DFT results

With r2SCAN+rVV10, we obtain for a metal-ferroelectric-metal stack of (001)-oriented Pca2_1 Hf₀.₅Zr₀.₅O₂ and Si-terminated CoSi₂(001) at zero bias (8 cation planes thick, ordered alloy, fluorite-type CoSi2 strained to fit the film, abrupt single-domain model, polarization counted from cubic fluorite, with 1/2 O added and 1/2 H added for each outermost cation at its top interface, polarized away from the top interface) (remark: not checked against measurements) an average out-of-plane polar off-centering of cations relative to anions in the bulk of 0.29 angstrom.
Calculations on outward diffusion of N at the Si/Ti-terminated TiSi(210) surface (axes b < c < a, the most weakly bound atom of an adsorbed layer of 5.1 N atoms/nm² (5 per cell), with the others left on the surface, from its most stable site 2.15 to 4.3 Å deep to that up to 2.15 Å deep) with RPBE + harmonic transition-state theory on rescaled rev-vdW-DF2 geometries and vibrations (remark: not checked against measurements) yield a log10 of the rate coefficient in 1/s at 200 °C of 2.4, a log10 of the rate coefficient in 1/s at 300 °C of 4.2 and a log10 of the rate coefficient in 1/s at 400 °C of 5.5.
Calculations on a SrTiO₃-based perovskite alloy with 2 Na on the Sr sublattice and 2 Ta on the Ti sublattice per 8 formula units (single quasirandom configuration, fully relaxed at zero pressure) with LDA (remark: not checked against measurements) yield a relative energy ΔE referenced to 0.75 perovskite SrTiO₃ and 0.25 perovskite NaTaO₃ of 58.8 meV per formula unit.
Calculations on Ru diffusion in bulk Rh with RPBE (remark: the same calculation in r2SCAN missed its lab check; not relaxed in its magnetic state) yield an energy difference between the substitutional Ru–vacancy pair on Rh sites and the most stable state of Ru there of 1.68 eV.
Calculations on an In atom (bonded to 5 O; 3.64 Å from the defect) at an O vacancy holding one H (charge +1; as H on metal; the missing O was bonded to 1 Ga and 3 Zn; nearest metals Zn at 1.8 Å, Zn at 1.8 Å, Zn at 2.7 Å, Zn at 2.9 Å and Ga at 2.9 Å) in amorphous phase of In-Ga-Zn-O with 1:3:6 cation stoichiometry with r2SCAN (remark: such values missed their lab check, which had only other elements; a learned potential made the glass; includes a lasting rearrangement of the glass) yield a C_Q(¹¹⁵In) of 221 MHz and an asymmetry ηQ of the quadrupole coupling tensor of 0.75.
Calculations on an O atom (bonded to 2 Ga and 1 Zn at 1.81 to 2.45 Å) in amorphous gallium-zinc oxide (2:1 Ga:Zn) (no defects, quench #6) with HSE06 on r2SCAN geometries (remark: such values missed their lab check; a learned potential made the glass) yield a ¹⁷O NMR quadrupolar coupling parameter C_Q of 4.54 MHz.
Calculations on the aqueous cleavage of the Si-Si bond of SiH2-SiH2 in the ring SiH2(SiH2)5 (a cluster model of amorphous silicon) by HF2⁻ (3 further explicit waters, etchant at 1 mol/L, associative path) with ωB97M-V/C-PCM//B3LYP-D4 (remark: this method missed its lab check) yield a ΔG of the reactant complex vs. separated reactants (25 °C) of 37.5 kJ mol⁻¹, a Gibbs free energy of the first transition state (Si-F bond formation and 2 H transfers) relative to the separated reactants at 25 °C of 72.6 kJ mol⁻¹, a Gibbs free energy of the first intermediate (adduct) relative to the separated reactants at 25 °C of 59.8 kJ mol⁻¹, a G_rel of intermediate 2 after bond scission and attachment of a new group to the center (25 °C, reference: separated reactants) of 89.2 kJ mol⁻¹, a ΔG‡ of TS3 (step with 2 H transfers) with respect to the separated reactants at 25 °C of 107.2 kJ mol⁻¹ and a relative Gibbs energy of the post-reaction complex (25 °C, separated reactants as zero) of -55.7 kJ mol⁻¹.
Calculations on an O atom (bonded to 1 In and 2 Zn at 1.90 to 2.07 Å) in amorphous phase of In-Ga-Zn-O with 2:3:1 cation stoichiometry (no defects, quench #8) with HSE06 on r2SCAN geometries (remark: such values missed their lab check; a learned potential made the glass) yield a ¹⁷O NMR quadrupolar coupling parameter C_Q of 5.89 MHz.
With TASK, we obtain for an interstitial H atom near the interface of an Al₂O₃ layer on Ge(001) (0.2 Å into the Ge from interface 1, the upper (001) face of Ge against Al2O3, bonded to 1 O at charge +1, bonded to 1 Ge at charge -1) (remark: one site in one model; one charge is only metastable; not converged with the cell's size; the same calculation in HSE06 missed its lab check) a thermodynamic transition level ε(0/-1) relative to the Ge valence band maximum of -0.03 eV.
Calculations on the dissociation of adsorbed MoO₂Br₂ into adsorbed MoOBr₂ and O on H-precovered Mo(321) (10.8 H atoms per nm²) (in-plane cell area 1.11 nm²) with harmonic transition-state theory on optB88-vdW//rev-vdW-DF2 (remark: the same calculation in rev-vdW-DF2 missed its lab check on clean surfaces' barriers; it may split as it lands; a ligand has nearly left the adsorbed molecule; may be too fast, as any rise to the separated fragments isn't counted; further bonds break past the saddle) yield a log10(k1/s⁻¹), forward step, T = 200 °C of 7.1, a log10(k1/s⁻¹), forward step, T = 300 °C of 8.1 and a log10(k1/s⁻¹), forward step, T = 400 °C of 8.8.
With r2SCAN, we obtain for V_O defect in a stack of a-Ta₂O₅ sandwiched between TiN(001) electrodes, with added O at an areal density of 5.2 nm⁻² (in the a-Ta₂O₅ dielectric, 6.8 Å from the terminating plane of the electrode at interface 2, first shell of 2 Ta, density per area 8.6×10¹³ cm⁻²) (remark: one site in one model) a defect charge state q at the Fermi level of the electrode of 2 e, a number of electrons transferred from the defect to the electrode (Bader) of 0.58 and a shortest distance across the vacancy, Ta-Ta of 3.78 angstrom.
With detailed balance with unit sticking on optB88-vdW//rev-vdW-DF2, we obtain for HfCpCl3 adsorbed on Hf/N-terminated HfN(100) (remark: the same calculation in rev-vdW-DF2 missed its lab check on binding energies) a log₁₀ of the desorption rate coefficient in s⁻¹ at 200 °C of -19.3, a log₁₀ of the desorption rate coefficient in s⁻¹ at 300 °C of -12.6 and a log₁₀ of the desorption rate coefficient in s⁻¹ at 400 °C of -8.0.